Calculated properties

Rh/Co3/Cu1/Ag1 stack under +0.5% strain by Quantum ESPRESSO (ultrasoft) -> work function 4.65 eV, cap's work of separation 3.83 J/m²
delafossite copper(I) gallium oxide (R-3m), H interstitial defect by r2SCAN, against HSE06's band edges -> defect's donor level, below the conduction-band bottom 1.64 eV, interstitial hydrogen's acceptor level above the valence-band top 2.32 eV, defect's deepest level, from the nearer band edge 0.80 eV
BaSrScAlPo5 (Cmc21) by HSE06 -> computed band gap 1.31 eV
Ca3AsBr3 (Pm-3m) by r2SCAN+rVV10 -> volume 29.2 Å³ per atom